crystal, space group, case, theory, work function [eV]
trigonal Sc2Hf3N4, P-3m1, (10-14) face, r2SCAN meta-GGA, 2.49
orthorhombic Sr3Rh2Sn7, Cmmm, (101) face, r2SCAN meta-GGA, 3.79
orthorhombic SrRhPb, Pnma, (101) face, r2SCAN meta-GGA, 2.70
orthorhombic LaTh2As3, Immm, (103) face, r2SCAN+rVV10, 3.04
monoclinic TiTa5C3, C2/m, (010) face, r2SCAN meta-GGA, 3.84
orthorhombic Hf4GaN2, Cmcm, (023) face, GGA-PBEsol, 3.59
rhombohedral Pt2Se3, R-3m, (0001) face, vdW-DF-cx, 5.11
tetragonal Fe2Co, I4/mmm, (102) face, r2SCAN meta-GGA, 4.46
orthorhombic GdGa, Cmcm, (111) face, r2SCAN meta-GGA, 3.62
LiTi2Ir3, P-3m1, (10-14) surface, r2SCAN meta-GGA, 3.91
NbFeP, Pnma, "(210) surface, no spin", r2SCAN meta-GGA, 4.35
hexagonal Ru2B3, P63/mmc, (10-12) face, DFT-LDA, 5.22
monoclinic Ti5N2, C2/c, (310) face, r2SCAN meta-GGA, 3.66
orthorhombic Hf3Co2Si3, Cmcm, (130) face, r2SCAN meta-GGA, 4.26
hexagonal Er3CuAl3Si2, P-62m, (10-10) face, DFT-LDA, 3.27
orthorhombic RuSi2, Cmce, (110) face, r2SCAN meta-GGA, 4.96
monoclinic Ni3Pt7, C2/m, (11-2) face, r2SCAN meta-GGA, 5.26
tetragonal Ta4NbW4, I4/mmm, (310) face, r2SCAN meta-GGA, 4.01
orthorhombic CaPdSb, Pnma, (210) face, r2SCAN meta-GGA, 4.04
orthorhombic NdSbSe, Pnma, (100) face, r2SCAN meta-GGA, 5.05
monoclinic La3IrPt, C2/m, (101) face, r2SCAN meta-GGA, 2.51
monoclinic Zr2CuGe2, C2/m, (31-1) face, r2SCAN meta-GGA, 4.18
hexagonal Zr5AuSb3, P63/mcm, (10-10) face, r2SCAN meta-GGA, 4.13
monoclinic NiGeSb, P21/c, "(100) face, without spin polarization", RPBE, 4.48